Computed values

| Crystal | Space group | Case | Method | Remark | Result |
|---|---|---|---|---|---|
| BiSbS3 | Pnma, orthorhombic | - | HSE06+D3 | - | volume 23.3 Å³/atom |
| Ga8Sn | I4/mmm | - | r2SCAN | - | volume 19.1 Å³/atom |
| Ti6ON | P-31c, trigonal | - | r2SCAN | - | total magnetic moment per atom 0.00 μB/atom |
| Nb3Al | Cmcm | (010) surface | r2SCAN | - | WF 4.71 eV |
| K2Pb2Ge2O7 | P-3 | (0001) surface | r2SCAN | - | surface formation energy 0.28 J/m^2 |
| Pb4GeTe5 | R-3m, rhombohedral | - | G₀W₀@r2SCAN | - | bandgap calculated with G0W0 1.07 eV |
| InSe | P-3m1 | - | r2SCAN+rVV10 | - | elastic shear modulus 15 GPa; elastic modulus 39 GPa |
| LaGd7Ga8O24 | Cm, monoclinic | - | r2SCAN | - | bulk modulus B 194 GPa |
| Bi15Zr16SbO56 | R-3m, rhombohedral | - | HSE06 | - | calculated E_gap 3.34 eV |
| Na4CdP2 | R-3m, rhombohedral | - | r2SCAN | - | elastic shear modulus 14 GPa; elastic modulus 35 GPa |
| NaGeSb | P63mc, hexagonal | (10-14) surface | r2SCAN | may be polar | surface formation energy 0.54 J/m^2 |
| MgHf2Ni9 | R-3m, rhombohedral | - | r2SCAN | - | density ρ 10.18 g cm⁻³; formation energy with respect to competing phases 59 meV atom⁻¹; cohesive energy (E_coh) 5.01 eV atom⁻¹; total DOS at the Fermi energy 0.65 per eV per atom |